| compound | system | theory | remark | energy barrier for the surface reaction from the adsorbed initial state [eV] | ΔE$_{TS}$ relative to the clean surface (gas-phase reference for both) [eV] |
|---|---|---|---|---|---|
| reaction Ru(acac)2(CO)2* → Ru(CH3C(O)CHC(CH2)O)(acac)(CO)2* + H* on Ru(0001) precovered with 5.0 H per nm² | 1.59 nm² cell, acac: acetylacetonate | rev-vdW-DF2 | this method missed its lab check on clean surfaces' barriers; the search may have missed a lower arrangement of the layer | 0.02 | 0.17 |